First-principles data

monoclinic Ag4Ga3Mg4 (space group C2/m) by r2SCAN → mean net atomic charge of Mg from Bader analysis 1.54 e, mean net atomic charge of Ag from Bader analysis -0.91 e, mean net atomic charge of Ga from Bader analysis -0.84 e
triclinic Ir2Nb3Se10 (space group P-1) by r2SCAN+rVV10 → mean net atomic charge of Ir from Bader analysis 0.14 e, mean net atomic charge of Nb from Bader analysis 1.64 e, mean net atomic charge of Se from Bader analysis -0.52 e
CaAuBi2 (space group P4/nmm) by r2SCAN+rVV10 → mean net atomic charge of Ca from Bader analysis 1.38 e, mean net atomic charge of Au from Bader analysis -0.76 e, mean net atomic charge of Bi from Bader analysis -0.31 e
trigonal GaGeLa (space group P3m1) by r2SCAN → mean net atomic charge of La from Bader analysis 1.42 e, mean net atomic charge of Ga from Bader analysis -0.40 e, mean net atomic charge of Ge from Bader analysis -1.02 e
orthorhombic Ga2VZr (space group Pnma) by r2SCAN → mean net atomic charge of Zr from Bader analysis 1.35 e, mean net atomic charge of V from Bader analysis 0.43 e, mean net atomic charge of Ga from Bader analysis -0.89 e
monoclinic NiRhY4 (space group C2/c) by r2SCAN → mean net atomic charge of Y from Bader analysis 1.23 e, mean net atomic charge of Ni from Bader analysis -2.12 e, mean net atomic charge of Rh from Bader analysis -2.80 e
monoclinic BaInLaS4 (space group P21/m) by r2SCAN+rVV10 → mean net atomic charge of Ba from Bader analysis 1.53 e, mean net atomic charge of La from Bader analysis 1.94 e, mean net atomic charge of In from Bader analysis 1.24 e, mean net atomic charge of S from Bader analysis -1.18 e
orthorhombic AsHfMn (space group Pnma) by r2SCAN → mean net atomic charge of Hf from Bader analysis 1.43 e, mean net atomic charge of Mn from Bader analysis 0.19 e, mean net atomic charge of As from Bader analysis -1.62 e
BaPr2In2O7 (space group P42/mnm) by r2SCAN → mean net atomic charge of Ba from Bader analysis 1.57 e, mean net atomic charge of Pr from Bader analysis 2.18 e, mean net atomic charge of In from Bader analysis 1.93 e, mean net atomic charge of O from Bader analysis -1.40 e
triclinic Ge2HfNa2O7 (space group P-1) by r2SCAN → mean net atomic charge of Na from Bader analysis 0.89 e, mean net atomic charge of Hf from Bader analysis 2.78 e, mean net atomic charge of Ge from Bader analysis 2.48 e, mean net atomic charge of O from Bader analysis -1.36 e
LiVO2(TeO3) (space group P212121) by r2SCAN → mean net atomic charge of Li from Bader analysis 0.91 e, mean net atomic charge of V from Bader analysis 2.29 e, mean net atomic charge of Te from Bader analysis 2.46 e, mean net atomic charge of O from Bader analysis -1.13 e
triclinic Cr3H9O15S2 (space group P1) by r2SCAN+U+rVV10 → mean net atomic charge of Cr from Bader analysis 1.96 e, mean net atomic charge of H from Bader analysis 0.64 e, mean net atomic charge of S from Bader analysis 4.09 e, mean net atomic charge of O from Bader analysis -1.32 e
orthorhombic GaZn2 (space group Cmcm) by r2SCAN → mean net atomic charge of Zn from Bader analysis 0.04 e, mean net atomic charge of Ga from Bader analysis -0.08 e
tetragonal MgPt12Y3 (space group P4/mmm) by r2SCAN → mean net atomic charge of Y from Bader analysis 1.80 e, mean net atomic charge of Mg from Bader analysis 1.66 e, mean net atomic charge of Pt from Bader analysis -0.59 e
orthorhombic Cr3GaN2 (space group Cmcm) by r2SCAN → mean net atomic charge of Ga from Bader analysis -0.55 e, mean net atomic charge of Cr from Bader analysis 1.24 e, mean net atomic charge of N from Bader analysis -1.59 e
Zr2PtAl2 (space group P4/mbm) by r2SCAN → mean net atomic charge of Zr from Bader analysis 1.29 e, mean net atomic charge of Pt from Bader analysis -3.40 e, mean net atomic charge of Al from Bader analysis 0.41 e